Task: estimate the DFT-HSE06 result for C on N's site next to Zn on Al's site in wurtzite AlN [P63mc] (charge -1, spin 1/2, about C3v symmetry, nucleus: Al with 4 N at 1.89 to 1.93 Å, 2.86 Å from the atom with the most spin) (remark: the isotropic part lacks core polarization).
Answer: ²⁷Al principal hyperfine constant Aii (smallest in magnitude) -1.15 MHz, intermediate-magnitude principal component of A(²⁷Al) -2.56 MHz and largest-magnitude principal value of the ²⁷Al hyperfine tensor -2.56 MHz